DFT results

InGa3N4 [Cm, #8] by r2SCAN with independent particles and G0W0's gap, at 589 nm -> birefringence at 589 nm (if below the direct band gap) 0.035, index of refraction at λ = 589 nm (if hν is below the direct bandgap) 2.44
dolomite-type SrSn(BO3)2 [R-3] by r2SCAN with independent particles and HSE06's gap, at 589 nm -> birefringence at 589 nm (if below the direct band gap) 0.069, index of refraction at λ = 589 nm (if hν is below the direct bandgap) 1.72
Li2TiTeO6 [P2/c] by r2SCAN with independent particles and HSE06's gap, at 589 nm -> birefringence at 589 nm (if below the direct band gap) 0.175, index of refraction at λ = 589 nm (if hν is below the direct bandgap) 2.02
bismuth oxide [Pccn, #56] by r2SCAN with independent particles and HSE06's gap, at 589 nm -> birefringence at 589 nm (if below the direct band gap) 0.134, index of refraction at λ = 589 nm (if hν is below the direct bandgap) 2.26
Mg4CdTe5 [I-4, #82] by r2SCAN with independent particles and G0W0's gap, at 589 nm -> birefringence at 589 nm (if below the direct band gap) 0.000, index of refraction at λ = 589 nm (if hν is below the direct bandgap) 2.35
hexagonal perovskite RbMgH3 [P63/mmc] by r2SCAN with independent particles and HSE06's gap, at 589 nm -> birefringence at 589 nm (if below the direct band gap) 0.003, index of refraction at λ = 589 nm (if hν is below the direct bandgap) 1.83
SrSnGeO5 [C2/c, #15] by r2SCAN with independent particles and HSE06's gap, at 589 nm -> birefringence at 589 nm (if below the direct band gap) 0.037, index of refraction at λ = 589 nm (if hν is below the direct bandgap) 1.82
wolframite indium tantalate [P2/c, #13] by r2SCAN with independent particles and HSE06's gap, at 589 nm -> birefringence at 589 nm (if below the direct band gap) 0.068, index of refraction at λ = 589 nm (if hν is below the direct bandgap) 2.10
ilmenite-type ZnMnO3 by r2SCAN with independent particles and HSE06's gap, at 589 nm -> birefringence at 589 nm (if below the direct band gap) 0.110, index of refraction at λ = 589 nm (if hν is below the direct bandgap) 2.57
sodium indate [R-3m, #166] by r2SCAN with independent particles and HSE06's gap, at 589 nm -> birefringence at 589 nm (if below the direct band gap) 0.076, index of refraction at λ = 589 nm (if hν is below the direct bandgap) 1.88
chalcopyrite copper gallium sulfide [I-42d, #122] by r2SCAN+rVV10 with independent particles and HSE06's gap, at 589 nm -> birefringence at 589 nm (if below the direct band gap) 0.005, index of refraction at λ = 589 nm (if hν is below the direct bandgap) 2.80
K2AgRhCl6 [P-3m1, #164] by r2SCAN+rVV10 with independent particles and HSE06's gap, at 589 nm -> birefringence at 589 nm (if below the direct band gap) 0.032, index of refraction at λ = 589 nm (if hν is below the direct bandgap) 1.90
SiPN3 [P21, #4] by r2SCAN with independent particles and HSE06's gap, at 589 nm -> birefringence at 589 nm (if below the direct band gap) 0.108, index of refraction at λ = 589 nm (if hν is below the direct bandgap) 1.97
YInN2 [Pna21, #33] by r2SCAN with independent particles and HSE06's gap, at 589 nm -> birefringence at 589 nm (if below the direct band gap) 0.039, index of refraction at λ = 589 nm (if hν is below the direct bandgap) 2.53
Ba3W2O9 [R-3c, #167] by r2SCAN with independent particles and HSE06's gap, at 589 nm -> birefringence at 589 nm (if below the direct band gap) 0.111, index of refraction at λ = 589 nm (if hν is below the direct bandgap) 2.06
ScTa(PO4)2(SO4) [Cc, #9] by r2SCAN with independent particles and HSE06's gap, at 589 nm -> birefringence at 589 nm (if below the direct band gap) 0.013, index of refraction at λ = 589 nm (if hν is below the direct bandgap) 1.70
MgZn3S4 [P-43m, #215] by r2SCAN with independent particles and HSE06's gap, at 589 nm -> birefringence at 589 nm (if below the direct band gap) 0.000, index of refraction at λ = 589 nm (if hν is below the direct bandgap) 2.28
BaTiOF4 [Pbcm] by r2SCAN with independent particles and HSE06's gap, at 589 nm -> birefringence at 589 nm (if below the direct band gap) 0.127, index of refraction at λ = 589 nm (if hν is below the direct bandgap) 1.76
Be5Te3Se2 [C2, #5] by r2SCAN with independent particles and HSE06's gap, at 589 nm -> birefringence at 589 nm (if below the direct band gap) 0.002, index of refraction at λ = 589 nm (if hν is below the direct bandgap) 2.65
Rb5AsS4Br2 [Amm2, #38] by r2SCAN with independent particles and HSE06's gap, at 589 nm -> birefringence at 589 nm (if below the direct band gap) 0.012, index of refraction at λ = 589 nm (if hν is below the direct bandgap) 1.80
CaFe2O4-type strontium yttrium oxide by r2SCAN with independent particles and HSE06's gap, at 589 nm -> birefringence at 589 nm (if below the direct band gap) 0.037, index of refraction at λ = 589 nm (if hν is below the direct bandgap) 1.93
Zn(N3)2 [C2] by r2SCAN with independent particles and HSE06's gap, at 589 nm -> birefringence at 589 nm (if below the direct band gap) 0.700, index of refraction at λ = 589 nm (if hν is below the direct bandgap) 1.90
Rb2LiNbS4 [Fddd, #70] by r2SCAN+rVV10 with independent particles and HSE06's gap, at 589 nm -> birefringence at 589 nm (if below the direct band gap) 0.095, index of refraction at λ = 589 nm (if hν is below the direct bandgap) 2.17
CuNbO3 [C2/m, #12] by r2SCAN with independent particles and HSE06's gap, at 589 nm -> birefringence at 589 nm (if below the direct band gap) 0.287, index of refraction at λ = 589 nm (if hν is below the direct bandgap) 2.63
CaV3O7 [Pnma] by r2SCAN+U with independent particles and r2SCAN+U's gap, at 589 nm -> birefringence at 589 nm (if below the direct band gap) 0.280, index of refraction at λ = 589 nm (if hν is below the direct bandgap) 2.18
KSbS2 [C2/c, #15] by r2SCAN with independent particles and HSE06's gap, at 589 nm -> birefringence at 589 nm (if below the direct band gap) 0.698, index of refraction at λ = 589 nm (if hν is below the direct bandgap) 2.74
Ag3TaTe2Se2 [Cmm2, #35] by r2SCAN+rVV10 with independent particles and HSE06's gap, at 589 nm -> birefringence at 589 nm (if below the direct band gap) 0.148, index of refraction at λ = 589 nm (if hν is below the direct bandgap) 2.91
Mg2GeSiN4 [Pmn21, #31] by r2SCAN+rVV10 with independent particles and HSE06's gap, at 589 nm -> birefringence at 589 nm (if below the direct band gap) 0.049, index of refraction at λ = 589 nm (if hν is below the direct bandgap) 2.08
α-strontium germanate by r2SCAN with independent particles and HSE06's gap, at 589 nm -> birefringence at 589 nm (if below the direct band gap) 0.076, index of refraction at λ = 589 nm (if hν is below the direct bandgap) 1.70
YAlGeO5 [Pbam, #55] by r2SCAN with independent particles and HSE06's gap, at 589 nm -> birefringence at 589 nm (if below the direct band gap) 0.047, index of refraction at λ = 589 nm (if hν is below the direct bandgap) 1.87
MgCN2 [R-3m] by r2SCAN with independent particles and HSE06's gap, at 589 nm -> birefringence at 589 nm (if below the direct band gap) 0.754, index of refraction at λ = 589 nm (if hν is below the direct bandgap) 1.91
Cs2LiNbSe4 [Fddd, #70] by r2SCAN+rVV10 with independent particles and HSE06's gap, at 589 nm -> birefringence at 589 nm (if below the direct band gap) 0.113, index of refraction at λ = 589 nm (if hν is below the direct bandgap) 2.32